Computed values

Calculations on an In atom (neighbours O at 2.03, 2.11 and 2.18 Å; H at 1.77 Å; nearest metal In at 3.06 Å; 1.77 Å from the defect) at an O vacancy holding one H (charge 0; as H on metal; the missing O was bonded to 3 In; nearest metals In at 2.1 Å, In at 2.1 Å, In at 2.2 Å, Zn at 2.9 Å and Ga at 3.5 Å) in amorphous InGaZnO$_4$ cooled from the melt at 3 K/ps with LAK on r2SCAN geometries (remark: a learned potential made the glass; it may ionize in a larger cell; this form is never the stable one in HSE06) yield a s-channel spin population in the atom's projector augmented-wave sphere of 0.012 electrons, a p-electron spin moment of the atom within its PAW sphere of 0.026 electrons and a d component of the site-projected spin magnetisation (PAW sphere) of 0.010 electrons.
With ωB97M-V//PBE0-D3(BJ), we obtain for the gas-phase reaction Al(CH3CH(CH2)CH3)2I → Al(CH3CH(CH2)CH3)I + CH3CH(CH2)CH3 (remark: not checked against measurements) a ΔH$_r$(T = 298 K) of 334.0 kJ mol⁻¹.